Computed values

rev-vdW-DF2 run on unmodified ruthenium (0001), ordered monolayer of the carboxylic acid C3H6O2 (R-COOH → RCOO* + ½ H2, R = ethyl), 3.97 molecules per square nanometre, with 1 in the computational cell finished: ⟨N_bonds⟩ (molecule–surface) = 2 per molecule, average O(molecule)–Ru(surface) bond distance = 2.10 Å
rev-vdW-DF2 run on adsorbed CH₃OH on Rh(111) with preadsorbed CH₂CHCH₂ at 3.0 per nm², 1.01 nm² surface supercell finished: longest C-H bond length in the adsorbate = 1.11 Å, d(C–O) in the adsorbate = 1.43 Å, d(O–H) in the adsorbate = 0.99 Å